DFT results

| Formula | Symmetry | Case | expt. | Method | Remark | Result |
|---|---|---|---|---|---|---|
| wurtzite lithium chloride | - | sheared by +4.5% between the [0001] and [11-20] axes | - | PET-MAD-S 1.6 (machine-learned potential) | - | lowest optical phonon at the zone centre (negative if imaginary) 66.54 cm⁻¹ |
| Sn4S7Se | P3m1 | - | - | PBE+D3(BJ) | - | hole mass (harmonic mean over directions) 0.538 m_e |
| Fe3Mn3O8 | R-3m | - | - | GGA-PBEsol | not the ground state | density of states within about 0.4 eV of the Fermi level 0.833 states/eV per atom; spin polarisation near the Fermi level -17.61 %; largest spin moment on one atom 4.319 μB |
| copper zirconate | R3 | - | - | SevenNet-0 (machine-learned potential) | not the ground state; without LO-TO splitting | top optical phonon 605 cm-1 |
| Nb2C | P-3m1 | +2.4% biaxial strain in the (0001) plane, other dimensions held | - | r²SCAN | - | density of states within about 0.2 eV of the Fermi level 0.360 states/eV per atom |
| AlSc2N3 | P-3m1 | +1% [1-100] uniaxial strain | - | MACE-MPA-0 (machine-learned potential) | - | energy relative to the unstrained cell 1.116 meV/atom; uniaxial stress, positive in tension 3.383 GPa |
| elemental iron | Im-3m | initial space group Fmmm, No. 69 | shear modulus = 81 GPa (298 K), Young's modulus = 197 GPa (bcc), C11 = 237 GPa (bcc, 250 K), C12 = 135 GPa (α, single crystal, 298 K), C44 = 112 GPa (α, single crystal, 293 K, ultrasonic) | SevenNet-l3i5 (machine-learned potential) | - | shear modulus (Hill average) 56.68 GPa; Young's modulus (Hill average) 143.7 GPa; elastic constant C11 134.7 GPa; elastic constant C12 87.32 GPa; elastic constant C44 100.2 GPa; energy relative to the bcc structure 0.01 meV/atom |
| CaCd2 | Imma | on the lattice of CaZn2 | - | WC | - | density of states within about 0.2 eV of the Fermi level 0.446 states/eV per atom |